DFT results

According to r2SCAN+U, La$_4$CuFe$_2$O$_{12}$ in P$\bar{1}$ has an E$_f$ of -2.56 eV atom⁻¹.